Simulation summary

Compound  Symmetry  Case  Functional  Result
RuIr8  -  (110)-cut slab, thickness ≈ 12 Å, indexed as {100} in the underlying cubic cell, Ni substituted for the outermost Ir  GGA-PBEsol  density of states within about 0.2 eV of the Fermi level 1.256 states/eV per atom
CaIrGaAl  R3m, No. 160  -  vdW-DF-cx  density of states within about 0.2 eV of the Fermi level 0.384 states/eV per atom; mean Fermi velocity 5.559 10⁵ m/s